First-principles data

At the r2SCAN level, intermetallic Ir₅Ni (space group Amm2) (at 2 GPa) shows a maximum first-shell bond length around iridium of 2.771 Å and a relative change in volume ΔV/V0 of -0.575 %.